Computed values

When alpha-HoSF is calculated with EV93, the calculated electronic band gap is 0.3 eV.
When a (11-20)-oriented surface of Ca2MgO3 (calcium magnesium oxide) [#164] (8.1 Å film) is calculated with r²SCAN, the CBM depth below vacuum is 1.3 eV.